| Crystal | Space group | System | Functional | Substitution energy [eV] |
|---|---|---|---|---|
| hcp nickel | #194 | copper at a substitutional site, 1 in 36 | r2SCAN+rVV10 | 0.19 |
| tetragonal Y2CoAg | #123 | nickel substitutional on cobalt, 1 in 8 | PBEsol | -0.41 |